DFT results

crystal & case & functional & remark & Zn 2p3/2 binding energy shift relative to the substrate peak [eV] \\
\hline
fluorinated wurtzite ZnO(10-10), with 11.9 F per nm² & surface Zn atom (bonded to O and 2 F, and to 2 F of the adsorbate; 2.7 Å below the adsorbate-free surface's top heavy atom) beside reacted NF3 (split into NO (with O from the slab, with no bond to the surface) and 3 × F (on Zn)), coverage 0.75 per nm² & PBEsol ΔSCF on r2SCAN+rVV10 geometries & its lab check passed, but had no case like this; the surface is metastable, as it has a lower form; other products may be lower & 0.71 \\